SnCdZn2O4 in Pm, #6 by DFT-PBE -> ΔE_f -1.18 eV/atom
ordered W0.5Mo0.5O3 in Amm2, #38, under 6 GPa pressure by vdW-DF2 (remark: doubtful) -> hole effective mass m_h* harmonically averaged over directions 1.583 m0
Ga4Al2P3As3 in P3m1, #156 by DFT (LDA) -> hole effective mass m_h* harmonically averaged over directions 0.203 m0
CaAgAs in P6_3/mmc, #194 by PBE+D3(BJ) -> theoretical band-gap energy 0.00 eV
CdPbBi2 in P-4m2, #115, constrained to the CdGeBi2 lattice by DFT-PBE -> theoretical band-gap energy 0.00 eV
MnSn2 in I4/mcm, #140, -1.5% (100) biaxial strain by WC -> magnetic moment per atom 0.66 Bohr magnetons per atom
CrFePtNi in Pmm2, #25, +1.5% (100) biaxial strain by revTPSS -> magnetic moment per atom 0.00 Bohr magnetons per atom
WSiC2 in R3m by DFT-r2SCAN (remark: doubtful: it includes the strain energy of another functional's geometry) -> ΔE_f 0.25 eV/atom